Calculated properties

fluorinated m-HfO2(-111) slab with 18.3 F atoms per nm² of surface, surface F atom (bonded to 2 Hf; 3.0 Å below the adsorbate-free surface's top heavy atom) beside intact adsorbed ZrCp(NMe2)3, coverage 0.76 per nm²
functional: r2SCAN+rVV10
remark: the surface is metastable, as it has a lower form; partly dissociated, with a bond stretched by over 18%; a bond of the surface opens
smallest bond length d(F–Hf): 2.05 Å
max. F-Hf bond distance: 2.08 Å